crystal, space group, functional, result
intermetallic Mg₁₄GaBi, P-6m2, r²SCAN, ρλ along the worst axis 18.8 ×10⁻¹⁶ Ω m²
TlMn₃Br₈ (thallium manganese bromide), R-3m, r2SCAN+U+rVV10, Mn–Br nearest-neighbor distance 2.70 Å; Tl–Br nearest-neighbor distance 2.92 Å
Sn₂Ba₆NS, Fm-3m, r2SCAN+rVV10, volume-normalised absorption cross-section of a small spherical particle in water over 400–700 nm 15 μm²/μm³; volume-normalised absorption cross-section of a small spherical particle in water over 700–1350 nm 3.5 μm²/μm³
TiCs₂Ge₃O₉, P6₃/m, r2SCAN with spin–orbit coupling, Eg (r2SCAN+SOC) 3.64 eV